We ran HSE06-D3(BJ)//r²SCAN+rVV10 on the reaction Zr(OCH3)4* + 4 H* (on O) → Zr vacancy holding 4 H + Zr(OCH3)4(g) at a top Zr atom (originally bonded to 6 O) on clean (-111)-oriented slab of monoclinic ZrO2 (1.33 nm² slab cell) (remark: not checked against measurements; a state may be metastable) and found that its desorption energy of the etch product is 4.68 eV. We ran r²SCAN+rVV10 on the reaction La(OiPr)3* → La vacancy + La(OiPr)3(g) at a top La atom (originally bonded to 8 Cl) on LaCl3 surface with (10-10) orientation (1.96 nm² slab cell) (remark: not checked against measurements) and found that its desorption energy of the etch product is 5.23 eV.